Calculated properties

formula, symmetry, functional, remark, heat of formation [eV atom⁻¹]
La2Rh3Al, "R-3m, rhombohedral", PBEsol, -, -0.8
Y2Pt3Cu, R-3m, MACE-MPA-0 (machine-learned potential), -, -1.0
AuAlI4, "I-4, tetragonal", HSE06, -, -0.7
Mo3AlCN, "P-3m1, trigonal", r²SCAN+SOC, -, -0.1
Sc2CF2, "P-3m1, trigonal", LDA, -, -2.6
Ga3AlSeTeS4, "Cm, monoclinic", PBEsol, -, -0.6
Ba4Zn, "I4/m, tetragonal", r²SCAN+SOC, doubtful: it includes the strain energy of another functional's geometry, -0.1
Na3In3Se2S4, "C2/m, monoclinic", SOGGA11, -, -0.8
Sc3C2, R-3m, OFR2, -, -0.6
LiCa2PSe, P4/mmm, PET-OMat-S (machine-learned potential), -, -1.1
ordered W0.4Mo0.6, "R-3m, rhombohedral", PET-OMat-S (machine-learned potential), -, 0.0
Zr3NiAuCuAl3, "P-6, hexagonal", vdW-DF-C09, -, -0.6
CrCuSe4, "P2/m, monoclinic", GAM, -, 0.0
MgPd3Cu2, "P-3m1, trigonal", r2SCAN, -, -0.4
KLi2LaP2, "P-3m1, trigonal", HSE06, -, -1.0
Ba4ClF7, Pm, BLYP+D3, -, -4.1
LuLaO2, R-3m, PBEsol, -, -3.0
TlInF2, "Imma, orthorhombic", rVV10, -, -1.8
AlGaS5, "I-4, tetragonal", TM, -, -0.6
Pt5Tl, Cmmm, PET-OMat-S (machine-learned potential), -, 0.0
B2AsP, "Cm, monoclinic", r2SCAN, -, -0.3
CaY2Te3, "P-3m1, trigonal", r²SCAN+rVV10, -, -1.7
BeCuP, "P6_3mc, hexagonal", HSE06, doubtful: it includes the strain energy of another functional's geometry, -0.2
CsBiSeS, "Cm, monoclinic", WC, doubtful: it includes the strain energy of another functional's geometry, -0.8
LiLu2O3H, Immm, HSE06, -, -2.6
ordered Rb0.6Li0.4I, "Immm, orthorhombic", SevenNet-l3i5+D3(BJ) (machine-learned potential), -, -1.6
Cd2GeSiAs4, I-4, PET-OMAD-S (machine-learned potential), -, -0.1
Sn3MoS6Se2, P3m1, mBEEF, doubtful: it includes the strain energy of another functional's geometry, -0.3
MnPdNi10, C2/m, MACE-MPA-0 (machine-learned potential), -, 0.0
LaInAlSn, "Pmmm, orthorhombic", r2SCAN, -, -0.5
LiIn2SbS2, "I-4m2, tetragonal", r2SCAN, -, -0.8
Cd2GeTe4, "I-4, tetragonal", vdW-DF3-opt2, -, -0.2